First-principles data

Task: estimate the HSE06 on r²SCAN geometries result for an H atom (neighbours Ga at 1.68 Å (which has 2 O), Ga at 1.90 Å (4 O); nearest O at 2.32 and 2.45 Å) at an O vacancy with one H 2.4 Å away (charge -1; as H on metal; the missing O was bonded to 4 Ga; the metals nearest to the vacant site are Ga at 1.2 Å, Ga at 1.5 Å, Ga at 3.2 Å, Ga at 3.4 Å and Ga at 3.4 Å) in non-crystalline Ga2O3 (remark: such values missed their lab check, which had only other elements; a learned potential made the glass; metals trap two of the electrons).
Answer: ²H quadrupolar coupling constant (C_Q) 0.065 MHz and quadrupolar asymmetry 0.27

Q: What does r2SCAN give for an interface-adjacent O vacancy for o-HfO2(100) on a-SiO2 (1.8 Å into the orthorhombic HfO2 from interface 1, total charge 0, reaction: the O vacancy + H2 → 2 H on its cations) (remark: one path at one site in one model; an end point may not be fully relaxed; more than one step, with one saddle converged; the path dips below its end; not checked against measurements)?
A: The backward barrier is 1.56 eV.

Task: estimate the r2SCAN result for interfacial Zn at coincident Mo(110)/TiN(001) (1 solute per 0.84 nm², 12:10 surface unit cell match, twist angle 26.2°, TiN strain -1.9% and -4.1%) (remark: not checked against measurements; an idealized interface, with no sites tried inside the TiN).
Answer: solute segregation energy to the lowest-energy site from a substitutional site in bulk Mo (negative if bound) -0.63 eV

Task: estimate the HSE06 ΔSCF on r²SCAN+rVV10 geometries result for a C atom (in a molecule with no bond to the surface; bonded to 3 H and Si; one of 3 alike) of intact adsorbed SiMe3(NEt2) on non-crystalline Al2O3 carrying 7.2 OH per nm² of surface (areal coverage of 0.90 per square nanometer) (remark: its lab check passed, but had no case like this; one small patch, and a learned potential made the glass; the surface is metastable, as it has a lower form).
Answer: BE(C 1s) relative to E_vac of the surface prior to adsorption (single-line experimental calibration) 289.25 eV